We ran TPSS on C2Cu2N2SSe (Pm) (remark: doubtful: it includes the strain energy of another functional's geometry) and found that its excess enthalpy over a mechanical mixture of R3m CuCNS and R3m CuCNSe is 1.884 meV atom⁻¹.
We ran LDA on Cu4C4N4Se3S (R3m) (remark: doubtful: it includes the strain energy of another functional's geometry) and found that its excess enthalpy over a mechanical mixture of R3m CuCNS and R3m CuCNSe is 1.274 meV atom⁻¹.